DFT (r2SCAN) predicts that PdNaCsH₂ [R3m] has a theoretical bandgap energy of 1.96 eV. hybrid DFT (HSE06) gives L12 Co₃Nb a theoretical bandgap energy of 0.00 eV. DFT (LDA) predicts that B₅P₃Sb₂ [R3m] (+2% equibiaxial strain in (0001)) has a theoretical bandgap energy of 0.29 eV. DD-RSH-CAM+SOC gives MoLaN₃ [Pmc2₁] (+0.8% strain applied along the [010] axis) a theoretical bandgap energy of 1.69 eV. HSE06+D3(BJ) gives Bi₃AsSe₆ [R3m] (-1% equibiaxial strain in (0001)) a theoretical bandgap energy of 0.62 eV. DD-PBE0 gives ZnMg₃Se₃Te [Cm] a theoretical bandgap energy of 2.78 eV. DD-RSH-CAM predicts that Sc₂SiO₅ [Cmc2₁] has a theoretical bandgap energy of 7.86 eV. AM05 gives Ti3In2Al [P4/mmm] (on the lattice of Sc3In2Al) a theoretical bandgap energy of 0.00 eV. DFT (PBEsol) gives HfSi₃O₈ [C2/m] a theoretical bandgap energy of 3.39 eV. DFT (PBEsol) predicts that MoNbTa₂P₄ [Pmm2] has a theoretical bandgap energy of 0.00 eV. GW (G0W0@PBEsol) gives Cd2V2O7 [C2/m] a theoretical bandgap energy of 4.34 eV. evGW@r2SCAN predicts that Ga4Al2P3As3 [P-4m2] has a theoretical bandgap energy of 2.01 eV. AM05 gives Sn₃MoS₆Se₂ [C2/m] a theoretical bandgap energy of 0.00 eV. WC predicts that Al₄Sr [I4/mmm] has a theoretical bandgap energy of 0.00 eV. DFT (LDA) predicts that NiCoFe₃ [Cmcm] has a theoretical bandgap energy of 0.00 eV. r2SCAN+rVV10 gives PtSn₂Se₆ [P3̄1m] ((0001) biaxial strain, ε∥ = +1.5%, ε⊥ = 0) a theoretical bandgap energy of 1.03 eV. HISS gives PbSnSTe [C2/m] a theoretical bandgap energy of 0.46 eV. DFT (PBEsol) predicts that GaAl2PBi2 [P3m1] (on the lattice of GaAl2PSb2) has a theoretical bandgap energy of 0.00 eV. SCAN predicts that GaMg₃CaSr [R3m] has a theoretical bandgap energy of 0.00 eV. GW (G0W0@HSE06) gives Sr2Ca2Bi2S [I4/mmm] (-4.5% uniaxial strain along [001], other dimensions held) a theoretical bandgap energy of 1.14 eV. DFT (PBEsol) predicts that Ir₂Ti₃Si₃ [P6̄2m] (constrained to the Ti₃Ir₂Ge₃ lattice) has a theoretical bandgap energy of 0.00 eV. BLYP gives Al₂Ni₄ZrSc [P6̄m2] a theoretical bandgap energy of 0.00 eV. hybrid DFT (HSE06) predicts that PbPd₂Mn [Fm3̄m] has a theoretical bandgap energy of 0.00 eV. SCAN gives Si₅C₃ [I4̄2m] (+3% strain along [001], no Poisson relaxation) a theoretical bandgap energy of 0.52 eV. MS0 gives Zn₂Pd₂La₄BC [I4/mmm] (-1.2% strain applied along the [100] axis) a theoretical bandgap energy of 0.00 eV. hybrid DFT (HSE06) gives RuRh2Ag [P4/mmm] a theoretical bandgap energy of 0.00 eV. hybrid DFT (HSE06) gives PtPdK₄S₄ [Cm] a theoretical bandgap energy of 2.04 eV. r2SCAN0 predicts that Ga2AlN2P [Imm2] has a theoretical bandgap energy of 1.99 eV. hybrid DFT (HSE06) predicts that GaPtV₂ [P4/mmm] has a theoretical bandgap energy of 0.00 eV. HISS gives Sn₂Ga₂SrBa [P4mm] (constrained to the BaSrGa₂Al₂ lattice) a theoretical bandgap energy of 0.00 eV. vdW-DF-cx gives PtRhB2 [I-4m2] (at 4.5 GPa) a theoretical bandgap energy of 0.00 eV. HSE12 gives MgSr₄Se₅ [R3̄m] a theoretical bandgap energy of 3.31 eV.